Within PBE, a (11-20)-oriented surface of ZnHgMgTe<sub>3</sub> (P3m1) (6.7 Å thick film) is found to have an ionization potential (IP) of 5.18 eV.
A (11-20)-oriented surface of ordered AlP<sub>0.5</sub>As<sub>0.5</sub> (R3m) (17.7 Å thick film) was studied in HSE06@PBE, where its ionization potential (IP) equals 5.88 eV.
Within PBE0@PBE, a (001)-oriented surface of cubic RuTe<sub>2</sub> (6.5 Å thick film) is found to have an ionization potential (IP) of 5.70 eV.
The (001) surface of β-TaNO (P21/c) (5.1 Å film) was studied in HSE06@PBE, where its ionization potential (IP) equals 7.12 eV.
A (11-20)-oriented surface of GaInAsSb (R3m) (4.3 Å thick film) was studied in PBEsol, where its ionization potential (IP) equals 5.06 eV.
A (11-20)-oriented surface of BiAgAsI (R3m) (10.4 Å thick film) was studied in r2SCAN (remark: doubtful: the cells may differ in a second way, such as a distortion that only some of them made, so their differences needn't come from the stated change), where its ionization potential (IP) equals 5.19 eV.
A (010)-oriented surface of ordered Cd<sub>0.75</sub>Zn<sub>0.25</sub>O (C2/m) (6.6 Å thick film) was studied in r2SCAN0+D4, where its ionization potential (IP) equals 6.20 eV.
A (110)-oriented surface of zinc-blende AlN (4.7 Å thick film) was studied in SCAN, where its ionization potential (IP) equals 5.39 eV. Measurements on AlN (P63mc) find an ionisation energy of 9.5 eV (air-exposed epitaxial film, unchanged after sputter and anneal, synchrotron ARUPS).
The (11-20) surface of Sc2GaAlN4 (P3m1) (6.6 Å film) was studied in PBEsol, where its ionization potential (IP) equals 4.56 eV.
A (11-20)-oriented surface of CuAuLi<sub>4</sub>Sb<sub>2</sub> (R3m) (11.3 Å thick film) was studied in LDA, where its ionization potential (IP) equals 3.67 eV.
A sheet of WMoSe3Te (Pmn21) (2 layers) was studied in HSEsol (remark: doubtful), where its ionization potential (IP) equals 5.74 eV.
A (110)-oriented surface of half-Heusler ZnLiP (18.3 Å thick film) was studied in WC, where its ionization potential (IP) equals 4.00 eV.
Within PBEsol, a (100)-oriented surface of HfSiO<sub>4</sub> (Pmn2<sub>1</sub>) (8.9 Å thick film) is found to have an ionization potential (IP) of 5.73 eV.
Within HSE06@PBE, a (10-10)-oriented surface of 2H-SiC (hydrogen-terminated film, 13.4 Å thick) is found to have an ionization potential (IP) of 5.51 eV.
A thin film exposing the (11-20) face of ordered Ba<sub>0.5</sub>Sr<sub>0.5</sub>O (film thickness ~8 Å, {110}-oriented with respect to the parent cubic axes, Pb in place of the outermost Ba) was studied in PBEsol, where its ionization potential (IP) equals 4.02 eV.
Within rev-vdW-DF2, a 2D form of GeSb<sub>2</sub>Te<sub>4</sub> (R3m) (1-layer-thick film) (remark: doubtful) is found to have an ionization potential (IP) of 4.76 eV.